First-principles data

At the DFT-r2SCAN level, CsKGe2Br6 (space group Pm) shows a lattice parameter a of 6.198 angstrom, a lattice parameter b of 7.502 angstrom, a unit-cell edge length c of 8.198 angstrom, a ρ_calc of 3.623 g/cm3, an avg. NN distance r_NN of 2.700 angstrom and a ∠(a, c) of the conventional cell of 106.7 °.